Simulation summary

According to DFT-HSE06, a (010) film of Bi2InSbTe6 (about 10 Å thick (on the ordered crystal's own axes)) has a mean density of states in a window of roughly ±0.2 eV centred on E_F of 0.468 states/eV per atom.
According to rVV10+U, Mn substituting for Hg in cinnabar-type HgSe (space group P3221) (1 in 12) has a total magnetic moment per cell of 5 μ_B and a highest spin moment of any atom of 4.524 μ_B.
According to DFT-HSE06, 1T-HfTe2 has a mean density of states in a window of roughly ±0.4 eV centred on E_F of 0.129 states/eV per atom.
According to DFT-PBEsol, NbPd4 (space group No. 87) has a mean density of states in a window of roughly ±0.4 eV centred on E_F of 0.790 states/eV per atom.
At the MS0 level, AlS18Ti17 (space group No. 160) shows a mean density of states in a window of roughly ±0.4 eV centred on E_F of 0.293 states/eV per atom.
According to DFT-HSE06, C3HfN3Nb5 (space group No. 156) has a mean density of states in a window of roughly ±0.4 eV centred on E_F of 0.237 states/eV per atom.
At the HISS level, the Co_Ga defect in D019 Fe3Ga (1-in-6 replacement) shows a mean density of states in a window of roughly ±0.4 eV centred on E_F of 0.286 states/eV per atom, a spin polarization near E_F of -20.24 %, a total magnetic moment per cell of 55.19 μ_B and a highest spin moment of any atom of 3.263 μ_B.
According to HISS, BiAsS3 (space group Pnma) has a computed smallest direct gap of 1.726 eV.
According to DFT-PBEsol, the (11-20) facet of AsHgSb (space group No. 160) (slab thickness = 7.8 Å) has an ionization energy of 4.84 eV.
According to DFT-HSE06, the (11-20) facet of CuKTe (space group No. 187) (slab thickness = 15.4 Å) has a CBM depth below vacuum of 2.34 eV.
According to DFT-PBEsol, the P_Se defect in stannite-type Cu2GeSe4Zn (1-in-16 replacement) has a computed energy separation between the highest filled and lowest empty states of 0.000 eV.
At the DFT-PBEsol level, a neutral V vacancy in Hf2NbVN4 (space group Cm) (32-atom cell) shows a mean density of states in a window of roughly ±0.4 eV centred on E_F of 0.287 states/eV per atom.